Computed values

* Mn2Fe3F15 (No. 5): a test of r2SCAN+U's magnetic order (no splitting calculated) HSE06 mean altermagnetic band splitting 0.000 eV